Simulation summary

formula  symmetry  case  theory  remark  result
monoclinic zirconium oxide  -  vanadium at the Zr position, μ_tot(q = +1) = 0 μB, μ_tot(q = 0) = 1 μB  r2SCAN  -  configuration-coordinate difference ΔQ between the q = +1 and q = 0 equilibrium geometries 2.95 amu^½ Å; largest atomic displacement between the +1 and 0 charge states 0.31 Å
gaseous Ir(EtCp)(C2H4)  -  name: (ethylcyclopentadienyl)(ethylene)iridium  binary-encounter-Bethe (BEB) theory on G0W0 levels//ωB97X-D3(BJ)  not checked against measurements  peak electron-impact total ionization cross section (TICS) 32.6 Å²; electron energy at the peak of the ionisation cross section 69 eV
solution reaction HF + Hf(OH)3(OHfF2(OH)) → HfF3(OH) + Hf(OH)4 (solvent: water)  -  1 M undissociated species in pure water, implicit solvent only  r²SCAN-D4/SMD//B3LYP-D4  checked against only a few measurements; the continuum hydrates HF too weakly  Gibbs free energy of reaction at 25 °C -42.6 kJ mol⁻¹
amorphous In-Zn-O with In:Zn = 1:5  -  O atom (neighbours Zn at 1.99 Å (which has 4 O), Zn at 2.01 Å (3 O), Zn at 2.02 Å (4 O), In at 2.19 Å (5 O); 2.57 Å from the defect) at an O vacancy with one H 3.3 Å away (charge 0; as H on metal; the missing O was bonded to 4 Zn; the metals nearest to the vacant site are In at 1.8 Å, Zn at 2.0 Å, Zn at 2.1 Å, In at 2.5 Å and Zn at 3.4 Å)  r2SCAN  not checked against measurements; a learned potential made the glass; it may ionize in a larger cell; this form is never the stable one in HSE06  ¹⁷O a_iso -69.2 MHz; smallest-magnitude ¹⁷O A-tensor principal component -58.4 MHz; ¹⁷O HFC tensor principal value of intermediate magnitude -58.6 MHz; largest-magnitude ¹⁷O A-tensor principal component -90.6 MHz
amorphous Al2O3 with fluorine, reconstructed  -  one impact of a neutral 50 eV Ar atom, normal incidence, impact parameters 0.41 Å to Al (1.6 Å deep) and 1.94 Å to O (0.8 Å deep), slab at 0 K, depth measured from the topmost host atom, positive inward  r²SCAN molecular dynamics  one trajectory, not a mean; a learned potential made the glass  projectile–nearest-atom separation at 32.6 fs 2.29 Å; projectile–nearest-atom separation at 50.4 fs 2.73 Å; projectile–nearest-atom separation at 151 fs 2.49 Å; projectile–nearest-atom separation at 210 fs 3.10 Å; projectile–nearest-atom separation at 261.6 fs 3.60 Å; projectile–nearest-atom separation at 314.4 fs 3.55 Å
gaseous Ta(OMe)  -  name: methoxotantalum  binary-encounter-Bethe (BEB) theory on G0W0 levels//ωB97X-D3(BJ)  not checked against measurements  peak electron-impact total ionization cross section (TICS) 12.3 Å²; electron energy at the peak of the ionisation cross section 59 eV
TaSi2  P6222  Rh on Ta's site  PBEsol on r²SCAN geometries  not checked against measurements  dissolution energy of Rh with elemental bulk Rh and Ta as reference states 0.91 eV
interstitial F near the a-HfO2/a-InGa3Zn2O8 interface  -  on the a-InGa3Zn2O8 side, 5.4 Å from interface 1, bonds: 1 Ga at charge +1, 2 Zn at charge -1, Fermi level at the valence band maximum of a-InGa3Zn2O8, chemical potential from F2 molecules  r2SCAN  one site in one model; not checked against measurements  E_f (q = 0) -0.88 eV; E_f (q = -1) -0.87 eV
rutile TiO2 supercell (16 formula units) with 1 Lu and 1 Ta substituting for Ti atoms  -  most stable configuration found, cell and ions fully relaxed, Cm symmetry  PBEsol  not checked against measurements; the rutile cell can't hold a distortion that may lower it  frequency of the lowest optical mode at Γ in the 48-atom cell without LO-TO splitting 42 1/cm; ω_max(Γ) (optical modes, 48-atom cell, no LO-TO splitting) 822 1/cm
cubic yttrium(III) oxide  Ia-3, #206  Zr-H pair (Zr_Y–H_i), charge -1, C1 symmetry, local vibrational mode: the 2nd highest of 3  PBEsol at r²SCAN's lattice  -  harmonic frequency 1062 1/cm
a single W adatom on Ru(0001) with W in a quarter of its top layer  -  -  transition-state theory on r²SCAN+rVV10  not checked against measurements; the added element's arrangement is assumed  per-path rate constant for hopping in the lowest-barrier direction at 25 °C 1.3e-06 s⁻¹; per-path rate constant for hopping in the lowest-barrier direction at 100 °C 0.0061 s⁻¹; per-path rate constant for hopping in the lowest-barrier direction at 250 °C 96 s⁻¹; per-path rate constant for hopping in the lowest-barrier direction at 400 °C 20000 s⁻¹
4H-SiC (P63mc) with a substitutional O concentration of 3.0×10²¹/cm³ (6.25% of C lattice sites)  -  neutral periodic dopants at a hexagonal site (4 Si neighbours), undoped r2SCAN lattice, m site symmetry, no spin-orbit  HSE06 on r²SCAN geometries  not checked against measurements; the structure may be peculiar to so small a cell; another form is close in energy, and other methods may prefer it  computed doped-supercell band gap (filled to empty bands, sampled k-points) 1.161 eV